Formula & Space group & Method & Cell volume per atom [Å³ per atom] \\
\hline
Ca2PbBr6 & P-31m & r²SCAN & 34.2 \\
SrAg2GeS4 & Pmn21 & r²SCAN & 24.1 \\
CdHg2ZnS4 & C2 & r²SCAN & 24.1 \\
Co3AuSn2 & P-3m1 & r²SCAN & 14.8 \\